DFT results

When B-site Cu in BaGa(BO$_{3}$)F$_{2}$ in P6$_{3}$/m, No. 176 is calculated with r2SCAN, against HSE06's band edges, the donor ionisation energy (E$_{C}$ − E$_{D}$) is 5.94 eV, the acceptor ionization energy is 2.90 eV, the distance of the deepest charge transition level from the closer band edge is 2.90 eV, the peak emission energy E$_{em}$ of the defect is 3.21 eV and the classical capture barrier is 2.33 eV.